rocksalt MgO, +1.5% uniaxial deformation along [111] by rSCAN -> strain energy per atom 2.264 meV atom⁻¹, longitudinal stress in uniaxial tension (+) or compression (−) 5.329 GPa
SbTaO4 in I41/a by MACE-MPA-0+D3(BJ) (machine-learned potential) -> minimum optical phonon frequency ω_min at the Γ point (imaginary modes negative) -38.10 cm⁻¹
VPd2Ag in Fmmm by PBEsol+DMFT -> theoretical band gap 0.00 eV
Ta2WO8 in Cm, biaxial ε_∥ = +0.75%, (001) plane by HSE06 -> theoretical minimum vertical band gap 3.548 eV, strain energy per atom 2.552 meV atom⁻¹, half-trace of the in-plane stress tensor (compression negative) 3.979 GPa
NaLiIn2Se4 in I-4 by r²SCAN -> static relative permittivity 8.0
Pd2CuZn in C2/m by PET-OMat-S (machine-learned potential) -> minimum optical phonon frequency ω_min at the Γ point (imaginary modes negative) 119.2 cm⁻¹
Ba4SnSiO8 in Pm by GGA-PBEsol (remark: doubtful) -> directional harmonic mean hole mass ⟨1/m_h*⟩⁻¹ 4.314 mₑ
Tl2BaCd2O4 in C2/m by HSE06 -> minimum optical phonon frequency ω_min at the Γ point (imaginary modes negative) 12.15 cm⁻¹